Calculated properties

- InGaZnO4 with an amorphous structure, Zn atom (bonded to 4 O; to 5 O without the defect; 2.44 Å from the defect) at an O vacancy holding two H (charge +2; as one H on metal and a hydroxyl; the missing O was bonded to 3 In and 1 Zn; nearest metals In at 2.0 Å, In at 2.3 Å, In at 2.4 Å, Zn at 2.4 Å and Zn at 3.0 Å): HSE06 on r²SCAN geometries (remark: such values missed their lab check; a learned potential made the glass) C_Q(⁶⁷Zn) 22.3 MHz
- amorphous SiO2 with 4.1 OH per nm², reaction Mo(CO)6 → Mo(CO)5* + CO at a full inhibitor layer of methanesulfonic acid (bound by MeSO3H + OH* → CH3SO3* + H2O; 3.4 per nm²), less one molecule per cell,, 1.45 nm² cell: rev-vdW-DF2//r²SCAN+rVV10 (remark: not checked against measurements; one patch of a glass that a learned potential made; the slab has a lower form) apparent activation energy relative to the separated reactants 0.73 eV, energy barrier with respect to the adsorbed state 1.52 eV, inhibitor-induced shift in transition-state energy (inhibited minus uninhibited surface, each at its best site) 0.21 eV, adsorbed-product state energy with respect to the isolated reactants 0.70 eV, E(separated products) − E(separated reactants) 0.91 eV